With r2SCAN meta-GGA, we obtain for the Heusler InPt2Lu(111) surface a work function of 4.45 eV.
With r²SCAN+rVV10, we obtain for SnSrS2 (P21/c) a density of 4.33 g/cm³, an energy above competing phases of 34 meV/atom and a cohesive energy of 4.37 eV/atom.
Calculations on CuGaSe2 with 40% CuGaS2, doped with 10^20.55 cm⁻³ Zn, grown at 950 °C with anion share 1 and copper share 1 with HSE (33% exact exchange) defect energies in mass action (remark: in holes, at the solubility limit) yield a log10 of the doping limit per cm³ of 19.86.
With VASP (PBE, half hole), we obtain for HO–Si–NH–Si(O)–OCH3 dimers at +0.5% strain a Si 2p shift of the left atom of 1.45 eV and a Si 2p shift of the right atom of 1.87 eV.
Calculations on PbZn2SnO6 (R-3) with r²SCAN+rVV10 yield an energy of formation of -1.51 eV/atom.
With r2SCAN meta-GGA, we obtain for Rb2H2TeO5 (P-1) a volume of 15.3 Å³/atom.
Calculations on Tl knocked out of InAs at +1% strain with VASP (LDA) yield a displacement threshold of 8.13 eV, a least electron energy that displaces of 506 keV, a barrier against return of 0.402 eV and a pair's relaxation volume of -10.8 Å³.
Calculations on TlPbPO4 (Pnma) with vdW-DF3-opt2 yield a density of 7.68 g/cm³ and an energy above competing phases of 4 meV/atom.